{"compound": "wurtzite silicon carbide", "method": "LDA", "calculated direct band gap [eV]": 3.836, "lab value": "SiC (3C, F-43m): smallest direct gap 6.0 eV (298 K)"}